{"formula": "aqueous Si–N bond cleavage by H3PO4 at a SiH-NH corner site of the Si4(NH)6 cage model of silicon nitride (other corners H-terminated)", "case": "3 further explicit waters, etchant at 1 mol/L, direct path with no adduct", "xc": "PBE0-D3(BJ)/SMD//B3LYP-D4", "remark": "this method missed its lab check", "Gibbs energy of the reactant complex relative to the separated reactants (25 °C) [kJ/mol]": -16.3, "Gibbs energy of the transition state relative to the separated reactants (Si-O forms, Si-N breaks and 3 H transfers, 25 °C) [kJ/mol]": -2.1, "Gibbs energy of the product complex relative to the separated reactants (25 °C) [kJ/mol]": -123.9}
{"formula": "an adatom of K on free-standing monolayer 2H-WSe2", "xc": "dielectric-dependent range-separated hybrid r2SCAN", "remark": "a shallow level, mostly set by the cell's size; depends on the cell's size; such values missed their lab check", "transition level above valence band (+1/0) [eV]": 1.89, "transition level below conduction band (+1/0) [eV]": 0.69, "transition level relative to the vacuum level (+1/0) [eV]": -3.88}
{"formula": "free-standing (011) slab of polar orthorhombic (Pca21) ZrO2 with 8 cation layers", "case": "polar axis c, 1×2 cell, with 3 × (OH⁻ added on the positive face and H⁺ added on the negative face) per 76 Å² cell", "xc": "r2SCAN+rVV10", "remark": "not checked against measurements; it may have no barrier to the lower form; only metastable", "effective coordination number in cation layer 1 (counted from the polarization's positive face)": 5.4, "effective coordination number in cation layer 2 (counted from the polarization's positive face)": 6.8, "effective coordination number in cation layer 3 (counted from the polarization's positive face)": 6.7, "effective coordination number in cation layer 4 (counted from the polarization's positive face)": 6.9, "effective coordination number in cation layer 5 (counted from the polarization's positive face)": 6.9, "effective coordination number in cation layer 6 (counted from the polarization's positive face)": 6.6}
{"formula": "otherwise H-covered Si(001)-2×1, calculated in a cell of four dimers", "case": "reaction Cl* + H* → HCl(g) (recombinative desorption) at the two atoms of one dimer (Si-Cl and Si-H), 1.18 nm² cell", "xc": "r2SCAN+rVV10", "zero-point correction to the reaction energy (to the separated products) [eV]": -0.08}
{"formula": "gas-phase dissociative ionization e⁻ + Se(NMe2)(OH) → Se(NMe2) + OH⁺ + 2 e⁻", "xc": "r2SCAN-D4//ωB97X-D3(BJ)", "remark": "not checked against measurements", "thermochemical threshold energy at 0 K [eV]": 15.45}
{"formula": "first transition state in the aqueous cleavage of the Si-O bond of Si(CH3)-O at a corner of the cage Si4O6, whose other corners bear H (a cluster model of a low-k organosilicate) by OH⁻", "case": "3 further explicit waters, etchant at 1 mol/L, associative path; at this point: Si-O forms", "xc": "B3LYP-D4/C-PCM", "Si-O distance (bond to the leaving group) [Å]": 1.696, "magnitude of the imaginary frequency [cm-1]": 110, "Si-O distance (forming bond) [Å]": 2.862, "angle between the forming bond and the bond to the leaving group [degrees]": 174}
{"formula": "Ga2O3 with an amorphous structure", "case": "O atom (bonded to 3 Ga at 1.82 to 1.93 Å), defect-free, quenched sample 2", "xc": "LAK on r2SCAN geometries", "remark": "such values missed their lab check; a learned potential made the glass", "quadrupole coupling C_Q of ¹⁷O [MHz]": 6.09}
{"formula": "formation of MoO(NH2)Cl3* and H* from MoO(NH3)Cl3* on the Mo/N-terminated β-Mo2N(001) slab", "xc": "harmonic transition-state theory on optB88-vdW//rev-vdW-DF2", "remark": "the same calculation in rev-vdW-DF2 missed its lab check on barriers", "log10 of the forward rate constant in s⁻¹ (200 °C)": -1.1, "log10 of the forward rate constant in s⁻¹ (300 °C)": 1.3, "log10 of the forward rate constant in s⁻¹ (400 °C)": 2.9, "log10 of the backward rate constant in s⁻¹ (300 °C, per site at unit coverages)": -0.6}